Computed values

| Formula | Symmetry | System | Functional | E_surf [J/m²] |
|---|---|---|---|---|
| Ni3Al5S | R-3m | (0001) surface, no spin | DFT (r2SCAN) | 0.0 |
| alpha-V2CuO6 | - | (1 0 -1) surface plane | r²SCAN+U+rVV10 | 0.9 |
| orthorhombic TiMg6O8 | Cmcm, #63 | (1 2 0) surface plane | DFT (r2SCAN) | 1.1 |
| Al2TaVN4 | Pmmn | (111) surface | DFT (r2SCAN) | 2.6 |